Calculated properties

r2SCAN run on SnAlFe₆ (space group P4/mmm, #123) finished: site moments (Al) = -0.13 μB, site moments (Sn) = -0.08 μB
r2SCAN run on RuCuLa₂O₆ (space group C2/m, #12) finished: site moments (Cu) = 0.51 μB, site moments (Ru) = 1.29 μB
r2SCAN run on SnGa₂Sr₈ (space group C2/m, #12) finished: site moments (Ga) = -0.08 μB, site moments (Sn) = -0.09 μB
r2SCAN run on La2Ce2H9 (space group I4/mmm) finished: site moments (Ce) = 0.96 μB
r2SCAN run on Pu₃CaRb₄O₁₂ (space group Im3̄m, #229) finished: site moments (Pu) = 1.97 μB
r2SCAN run on Pt₈IrFe₂ (space group C2/m, #12) finished: site moments (Fe) = 3.47 μB, site moments (Ir) = 0.32 μB
r2SCAN run on Au₂AgF₈ (space group C2, #5) finished: site moments (Ag) = 0.50 μB
r²SCAN+U run on Pu₂I₅ (space group C2/c, #15) finished: site moments (Pu) = 5.33 μB
r²SCAN+U run on ThFeRa₂O₆ (space group Fm3̄m, #225) finished: site moments (Fe) = 3.71 μB
r2SCAN run on Rh₆Fe₂B (space group Fm3̄m, #225) finished: site moments (Fe) = 3.56 μB, site moments (Rh) = 0.36 μB
r2SCAN run on KPdPu2S4 (space group Cmcm) finished: site moments (Pd) = -0.33 μB, site moments (Pu) = 4.58 μB
r2SCAN run on IrNi₂CoSc₄ (space group R3̄m, #166) finished: site moments (Co) = 1.47 μB, site moments (Ni) = 0.59 μB, site moments (Ir) = 0.18 μB